First-principles data

Formula  Case  Theory  Remark  Result
oxygen-vacancy–hydrogen complex near the interface of o-HfO2(100) grown on a-SiO2  0.3 Å into the orthorhombic HfO2 from interface 1  HSE  one site in one model; the passivant doesn't stay bonded at the defect; its depth differs with its charge; not checked against measurements  passivation reaction energy (negative if exothermic) exchanging atoms with H2 molecules (Fermi level at mid-gap of orthorhombic HfO2) -0.56 eV
Al on Ga's site with added H near the interface of amorphous Al2O3 on amorphous InGaZnO4  2.6 Å into the amorphous InGaZnO4 from interface 2  r²SCAN  one site in one model; not checked against measurements  passivation reaction energy (negative if exothermic) exchanging atoms with H2 molecules (Fermi level at mid-gap of amorphous InGaZnO4) -1.77 eV
W on Ga's site with added H near the interface of amorphous SiO2 on amorphous InGaZnO4  0.3 Å into the amorphous InGaZnO4 from interface 1  r²SCAN  one site in one model; the passivant doesn't stay bonded at the defect; an unsure charge correction; its depth differs with its charge; not checked against measurements  passivation reaction energy (negative if exothermic) exchanging atoms with H2 molecules (Fermi level at mid-gap of amorphous InGaZnO4) -1.56 eV
N on Si's site with added H near the SiO2/Si(001) interface, model 3  7.3 Å into the Si from interface 1  HISS  one site in one model; the passivant doesn't stay bonded at the defect; not checked against measurements  passivation reaction energy (negative if exothermic) exchanging atoms with H2 molecules (Fermi level at mid-gap of Si) -0.74 eV
dangling bond on a Ge atom bonded to three O, with H added, near the interface of GeO2 on Ge(111)  5.9 Å into the amorphous GeO2 from interface 2  HISS  one site in one model; its depth differs with its charge; a lower structure may be missing; not checked against measurements  passivation reaction energy (negative if exothermic) exchanging atoms with H2 molecules (Fermi level at mid-gap of Ge) -1.49 eV
W on Zn's site with added H near the interface of amorphous Al2O3 on amorphous InGaZn4O7  6.9 Å into the amorphous InGaZn4O7 from interface 1  HISS  one site in one model; not checked against measurements  passivation reaction energy (negative if exothermic) exchanging atoms with H2 molecules (Fermi level at mid-gap of amorphous InGaZn4O7) -0.99 eV
H-decorated V_N near the interface between SiO2 and the polar GaN surfaces  5.9 Å into the GaN from interface 2, the N face, (000-1), of GaN against SiO2  HISS  one site in one model; the passivant doesn't stay bonded at the defect; not checked against measurements  passivation reaction energy (negative if exothermic) exchanging atoms with H2 molecules (Fermi level at mid-gap of GaN) 0.07 eV
Si vacancy with added 4 H near the interface of SiO2 on 4H-SiC(11-20)  2.3 Å into the 4H-SiC from interface 1  HSE  one site in one model; the defect moves or rebonds away from this site; its rebonding leaves an atom further out short of a bond; not checked against measurements  passivation reaction energy (negative if exothermic) exchanging atoms with H2 molecules (Fermi level at mid-gap of 4H-SiC) -5.38 eV
missing oxygen atom with 2 added hydrogen atoms near the GaN(0001)/Al2O3 interface  2.7 Å into the amorphous Al2O3 from interface 1, the Ga face, (0001), of GaN against Al2O3  HISS  one site in one model; includes a wider rearrangement of the stack; a lower structure may be missing; not checked against measurements  passivation reaction energy (negative if exothermic) exchanging atoms with H2 molecules (Fermi level at mid-gap of GaN) 1.27 eV
Si dangling bond (backed by two Si and one O) with added H near the interface of Al-doped HfO2/SiO2 on Si(001)  0.6 Å into the Si from interface 1, the upper (001) face of Si against SiO2  r²SCAN  one site in one model; a lower structure may be missing; the same calculation in HSE06 missed its lab check  passivation reaction energy (negative if exothermic) exchanging atoms with H2 molecules (Fermi level at mid-gap of Si) -1.31 eV
N dangling bond (backed by two Si) with added H near the interface of Si3N4 on the polar faces of GaN  5.4 Å into the amorphous Si3N4 from interface 1, the Ga face, (0001), of GaN against Si3N4  HSE  one site in one model; a lower structure may be missing; not checked against measurements  passivation reaction energy (negative if exothermic) exchanging atoms with H2 molecules (Fermi level at mid-gap of GaN) -2.50 eV